DFT results

| crystal | space group | system | method | result |
|---|---|---|---|---|
| tetragonal Ge2 Hf1 Sb1 Te1 Ti1 | P4/nmm, No. 129 | - | r²SCAN+rVV10 | shear modulus 77 GPa; Young's modulus 185 GPa |
| trigonal S28 Ti9 | P321, No. 150 | (10-10)-oriented surface | r²SCAN+rVV10 | surface energy 0.23 J/m² |